Calculated properties

| crystal | symmetry | system | method | remark | result |
|---|---|---|---|---|---|
| iridium(111) carrying a quarter monolayer of oxygen in fcc hollows, (2×2) | - | gain peak (mostly the C-H stretch of CH bonded to two C and Ru; the higher in wavenumber of 2 such) in the infrared difference spectrum (after less before, reacting groups only, field normal to the surface, 20 cm-1 line width) of the step Ru(EtCp)2 → C14H17Ru* + H* (Ru(EtCp)2 dissociates at a C-H bond of an ethyl's CH3), 1.0 nm² per periodic cell | r²SCAN+rVV10 | such values missed their lab check in r2SCAN+rVV10; the product may have lower forms | harmonic wavenumber 3227 cm-1 |
| hydroxylated (101) face of α-cristobalite SiO2 with 4.9 OH nm⁻² present as single silanols | - | band of the Si-O stretch of O bonded to Hf and Si (mixed with the Hf-O stretch of O bonded to Hf and Si; one mode per cell) at the reacting site after the step O-HfCl3* + H2 → O-HfHCl2* + HCl (earlier: HfCl4 binds at O-H and loses Cl as HCl), 1.6 nm² per periodic cell | GGA-PBEsol | such values missed their lab check in r2SCAN+rVV10; the product may have lower forms | harmonic wavenumber 1002 cm-1 |
| w-aluminum nitride | - | Y–H defect pair (Y(Al)–H(i)), charge -1, Cs symmetry, local vibrational mode: the 3rd highest of 3 | r²SCAN | - | harmonic wavenumber 1291 cm-1; harmonic wavenumber (D in place of the defect's H) 955 cm-1 |
| β-Si3N4(0001) surface terminated with 6.0 NH2 and 6.0 NH per nm² | - | band of the skeletal bend at CH bonded to two C and Ru (mixed with the skeletal bend at Ru bonded to six C and N; skeletal bend at C bonded to O and Ru; the lower in wavenumber of 2 such; 2 modes per cell) at the reacting site after the step Ru(chd)(CO)3 → Ru(chd)(CO)2* + CO (chd = 1,3-cyclohexadiene), 1.5 nm² per periodic cell | GGA-PBEsol | such values missed their lab check in r2SCAN+rVV10; the product may have lower forms | harmonic wavenumber (intensity-weighted mean) 529 cm-1 |
| wurtzite GaN | P63mc | P on N's site next to a vacancy of N, charge -1, Cs symmetry, local vibrational mode: the 3rd highest of 3, in a phonon gap | r²SCAN | its lab check passed, but had no case like this | harmonic wavenumber 436 cm-1 |
| bare (100)-oriented Cu | - | band of the rock of CH3 bonded to N (the highest in wavenumber of 4 such; one mode per cell) at the reacting site after the step SiMe3(NMe2) → SiMe3* + NMe2*, 1.0 nm² per periodic cell | GGA-PBEsol | such values missed their lab check in r2SCAN+rVV10; the product may have lower forms | harmonic wavenumber 1159 cm-1 |
| bare m-HfO2(-111) | - | band of the rock of CH3 bonded to N (mixed with the antisymmetric N-C stretch of CH3 bonded to N; the lower in wavenumber of 2 such; 3 modes per cell) at the reacting site after the step SiMe3(NMe2) → SiMe3* + NMe2*, 1.3 nm² per periodic cell | r²SCAN+rVV10 | such values missed their lab check in r2SCAN+rVV10; the product may have lower forms | harmonic wavenumber (intensity-weighted mean) 1122 cm-1; harmonic wavenumber with D in place of H 986 cm-1 |
| bare (111)-oriented Rh | - | band of the skeletal bend at N bonded to two C and two Rh (mixed with the rock of CH3 bonded to N; symmetric Rh-N stretch of N bonded to two C and two Rh; one mode per cell) at the reacting site after the step SiMe3(NMe2) → SiMe3* + NMe2*, 1.0 nm² per periodic cell | rev-vdW-DF2 | such values missed their lab check in r2SCAN+rVV10; the product may have lower forms | harmonic wavenumber 509 cm-1 |